Computed values

Sc3SiTe2 (C2/m) by DFT (LDA) → density of states within about 0.4 eV of the Fermi energy 0.440 states/eV per atom